freestanding (-101)-oriented monoclinic ZrO2 (P21/c) thin film with a thickness of 8 cation layers, in-plane lattice relaxed, with areas as cut, bare by HSE06 on r²SCAN+rVV10 geometries (remark: this method missed its lab check; the k-mesh can miss a band edge) => ionisation energy (from the bulk band edge, mean of both faces) 7.50 eV
freestanding (-111)-oriented monoclinic HfO2 (P21/c) thin film with a thickness of 5 cation layers, with 3 H2O taken up on each face per 44 Å² cell by r²SCAN+rVV10 (remark: the same calculation in HSE06 missed its lab check; sensitive to the arrangement of H; the k-mesh can miss a band edge) => ionisation energy (from the bulk band edge, mean of both faces) 6.08 eV
vacuum-separated Hf0.5Zr0.5O2 (010) slab containing 6 cation planes and constructed from the non-centrosymmetric orthorhombic structure (space group Pca2_1), polar axis c, Hf and Zr in alternate planes, with 1 NH3 taken up on each face per 27 Å² cell by r²SCAN+rVV10 (remark: the same calculation in HSE06 missed its lab check; sensitive to the arrangement of H; the k-mesh can miss a band edge) => ionisation energy (from the bulk band edge, mean of both faces) 5.66 eV